When Ni3In (space group Pm-3m) (+1.2% uniaxial strain along [001]) is calculated with r2SCAN, the mean density of states in a window of roughly ±0.2 eV centred on E_F is 0.692 states/eV per atom, the average Fermi velocity is 2.941 10⁵ m/s, the spin polarization near E_F is -64.08 %, the highest spin moment of any atom is 0.362 μ_B, the strain-induced change in total energy is 0.650 meV atom⁻¹ and the axial stress under uniaxial loading (tensile positive) is 1.447 GPa.
We ran r2SCAN on tetragonal Sn4AgCo (space group P4/mmm, No. 123) and found that its mean density of states in a window of roughly ±0.2 eV centred on E_F is 0.488 states/eV per atom.
When orthorhombic WNbTaSi6 (space group Fmm2, No. 42) is calculated with LDA, the mean density of states in a window of roughly ±0.2 eV centred on E_F is 0.264 states/eV per atom.
We ran LDA on TiAg2 (space group P4/nmm) (remark: doubtful) and found that its mean density of states in a window of roughly ±0.2 eV centred on E_F is 0.494 states/eV per atom.
We ran rev-vdW-DF2 on Ca3Y (space group Pm-3m) and found that its mean density of states in a window of roughly ±0.2 eV centred on E_F is 2.086 states/eV per atom and its average Fermi velocity is 1.929 10⁵ m/s.
When monoclinic SnPd5 (space group C2, No. 5) is calculated with r2SCAN+SOC, the mean density of states in a window of roughly ±0.2 eV centred on E_F is 0.577 states/eV per atom.
We ran LDA on TaAl (space group P-6m2) and found that its mean density of states in a window of roughly ±0.2 eV centred on E_F is 0.510 states/eV per atom, its average Fermi velocity is 5.800 10⁵ m/s, its free-carrier plasma energy averaged over all directions is 5.652 eV, its ab-plane unscreened plasma frequency is 6.414 eV, its c-axis Drude plasma frequency is 3.680 eV and its product of resistivity and electron mean free path, averaged over directions is 10.18 10⁻¹⁶ Ω m².
When tetragonal Mo3ZrC4 (space group I4/mmm, No. 139) (on the lattice of ZrTa3C4) is calculated with r2SCAN+D3(BJ)-ATM, the mean density of states in a window of roughly ±0.2 eV centred on E_F is 0.579 states/eV per atom.
When A15 AuTa3 (+1% uniaxial strain along [001], other dimensions held) is calculated with PBEsol, the mean density of states in a window of roughly ±0.2 eV centred on E_F is 1.476 states/eV per atom, the strain-induced change in total energy is 2.118 meV atom⁻¹ and the axial stress under uniaxial loading (tensile positive) is 3.952 GPa.
We ran LDA (VWN) on HfTe2 (space group P63mc) (+2% biaxial strain in the (0001) plane) and found that its mean density of states in a window of roughly ±0.2 eV centred on E_F is 0.267 states/eV per atom.
We ran r2SCAN on tetragonal Cu2AuAsTe4 (space group I-42m, No. 121) and found that its mean density of states in a window of roughly ±0.2 eV centred on E_F is 0.283 states/eV per atom.
When tetragonal Pt2RhSc (space group P4/mmm, No. 123) (+1% uniaxial strain along [100]) is calculated with HSE06, the mean density of states in a window of roughly ±0.2 eV centred on E_F is 0.605 states/eV per atom, the average Fermi velocity is 5.585 10⁵ m/s, the strain-induced change in total energy is 1.088 meV atom⁻¹ and the axial stress under uniaxial loading (tensile positive) is 2.275 GPa.
We ran rev-vdW-DF2 on orthorhombic Pt4CrHf (space group Pmmm, No. 47) (remark: not the ground state) and found that its mean density of states in a window of roughly ±0.2 eV centred on E_F is 0.710 states/eV per atom, its spin polarization near E_F is 18.18 % and its highest spin moment of any atom is 1.963 μ_B.
We ran HSE06 on triclinic CrTi5 (space group P-1, No. 2) and found that its mean density of states in a window of roughly ±0.2 eV centred on E_F is 0.628 states/eV per atom.
When BaCuSn (space group P-6m2) (on the lattice of BaAuSn) is calculated with WC, the mean density of states in a window of roughly ±0.2 eV centred on E_F is 0.459 states/eV per atom and the average Fermi velocity is 4.727 10⁵ m/s.
When In3Al2N2As3 (space group R3m) (on the lattice of In3Al2N2P3) is calculated with TPSS, the mean density of states in a window of roughly ±0.2 eV centred on E_F is 0.068 states/eV per atom.